DFT results

surface of amorphous HfO2, initially bare, where 7.5 O per nm² are each replaced by 2 F, recoil ejection of HfF from the surface, collective outward-normal kick to HfF, 1 Hf-O and 5 Hf-F surface bonds, Hf 2.21 Å below the highest atom, 1.19 nm² cell, 0 K / r²SCAN molecular dynamics (remark: not checked against measurements; it probably comes clear as an ion, and the cost of making it neutral is counted; may be off, as the trajectory didn't conserve energy well; a learned potential made the glass) / outward kinetic energy left to the HfF5 once it has escaped (estimated after a recoil of 15.19 eV): 0.32 eV